DFT results

| Crystal | System | Method | Remark | E<sub>B</sub>(C 1s) (adsorbate-free surface E<sub>vac</sub> = 0, calibrated to one experimental line) [eV] |
|---|---|---|---|---|
| amorphous Si<sub>3</sub>N<sub>4</sub> slab terminated by NH<sub>2</sub> (4.3 nm⁻²) and NH (4.3 nm⁻²) | C atom (in a molecule with no bond to the surface; bonded to 3 H and N; one of 4 alike) of intact adsorbed SiMe2(NMe2)2, adsorbed at a surface density of 0.86 × 10¹⁴ per cm² | r2SCAN ΔSCF on r2SCAN+rVV10 geometries | its lab check passed, but had no case like this; one small patch, and a learned potential made the glass; the surface is metastable, as it has a lower form | 290.03 |